When a vacancy of P in zinc-blende GaP in F-43m (charge 0, spin 1/2, about Cs symmetry, nucleus: P with 4 Ga at 2.35 to 2.38 Å, 4.57 Å from the atom with the most spin, mean of 2 alike) is calculated with hybrid DFT (HSE06) (remark: this charge is never the stable one; the isotropic part lacks core polarization), the ³¹P isotropic hyperfine interaction a_iso is 95.2 MHz and the ³¹P dipolar HFC A_dip (A∥ = A_iso + 2A_dip) is 11.8 MHz.